Calculated properties

With r²SCAN, we obtain for Li4WO5 (P-1) an electron Fröhlich coupling constant of 5.48, an Eb (electron polaron) of 480 meV and a mean longitudinal optical phonon energy of 80 meV. With r²SCAN, we obtain for Cs2Li2GeO4 (P-1) a Cs phonon band center of 69 cm^-1, a Li phonon band center of 423 cm^-1, a Ge phonon band center of 286 cm^-1 and an O phonon band center of 392 cm^-1. With r²SCAN, we obtain for Li5GaS4 (P2_1/m) a volume per atom of 16.8 Å³/atom. Calculations on Co2Mn3O8 (Pmn2_1) with r2SCAN+U yield a one-dimensional r.m.s. amplitude of vibration of cobalt atoms at 298 K of 0.068 Å, a one-dimensional r.m.s. amplitude of vibration of manganese atoms at 298 K of 0.057 Å and a one-dimensional r.m.s. amplitude of vibration of oxygen atoms at 298 K of 0.071 Å. With r2SCAN+rVV10, we obtain for Ba2SrBi2 (P-3m1) (at 300 K) a 50% quantile of the κL-weighted phonon frequency distribution of 24 cm^-1 and a 90% quantile of the κL-weighted phonon frequency distribution of 68 cm^-1. Calculations on Cs(NH3)NH2 (Pnma) with r²SCAN yield an ε∞ of 2.67, a refractive index n of 1.63, a Δn of 0.111, an optical reflectivity at photon energies below Eg of 0.058, an electronic part of the polarisability (αel) of 8.28 Å³ per formula unit and a largest ωLO among the polar modes of 3490 cm^-1. With r²SCAN, we obtain for Ag4TeO5 (I4/m) a volume per atom of 13.8 Å³/atom. Calculations on electrons in KAuS (Cmcm) with HSE06 with spin–orbit coupling yield a 900 K Seebeck coefficient when doped to 1e+18 carriers per cubic centimeter of -578 uV/K, a 900 K Seebeck coefficient when doped to 1e+19 carriers per cubic centimeter of -380 uV/K, a 900 K Seebeck coefficient when doped to 1e+20 carriers per cubic centimeter of -193 uV/K and a 900 K Seebeck coefficient when doped to 1e+21 carriers per cubic centimeter of -90 uV/K. Calculations on RbMnP (P4/nmm) (at 600 K) with r2SCAN+rVV10 yield a third-order force as a percentage of the second-order force for classical thermal displacements of 30, a percentage of the inverse lifetime of heat-carrying phonons due to four-phonon collisions of 17 and a 100 × κC/(κP + κC) of 3. With r2SCAN with spin–orbit coupling, we obtain for AgInTeS (Cc) (remark: The undoped crystal's own electrons and holes change the coefficient by 10 μV/K or more up to 10¹⁹ per cm³ at 900 K, and the second set's often at heavier doping and lower temperature too. Those values, of which some even have their sign reversed, hang on the gap, and on giving electrons and holes the same relaxation time. r2SCAN usually makes a gap too narrow. HSE06 gives these bands a gap of 1.09 eV) an intrinsic carrier density at 600 K of 2.8e+16 per cm³ and an intrinsic carrier density at 900 K of 5.1e+17 per cm³. Calculations on Ca3GaAs3 (Pnma) (600 K) with r²SCAN yield an a-axis lattice thermal conductivity of 0.90 W m⁻¹ K⁻¹, a lattice thermal conductivity κl in the b direction of 1.6 W m⁻¹ K⁻¹ and a κL along c of 0.77 W m⁻¹ K⁻¹. Calculations on electrons in K3Rh(C2O4)2Cl2·4H2O (C2/m) with r2SCAN with spin–orbit coupling (remark: The electrons are so heavy that they may hop rather than move in bands, which the calculation assumes) yield a 900 K Seebeck coefficient when doped to 1e+18 carriers per cubic centimeter of -744 uV/K, a 900 K Seebeck coefficient when doped to 1e+19 carriers per cubic centimeter of -546 uV/K, a 900 K Seebeck coefficient when doped to 1e+20 carriers per cubic centimeter of -346 uV/K and a 900 K Seebeck coefficient when doped to 1e+21 carriers per cubic centimeter of -131 uV/K.